Calculated properties

DFT (r2SCAN) gives hexagonal calcium ruthenium boride Ca3Ru6B5 in P-6m2, hexagonal a calculated density of 6.70 g cm⁻³, a crystal binding energy relative to isolated atoms of 5.67 eV per atom and a density of states at the Fermi level of 0.53 per eV per atom.
DFT (r2SCAN) gives triclinic Sb3AsO6 in P-1, triclinic a calculated density of 5.00 g cm⁻³, an energy above the convex hull of competing phases of 13 meV per atom and a crystal binding energy relative to isolated atoms of 4.09 eV per atom.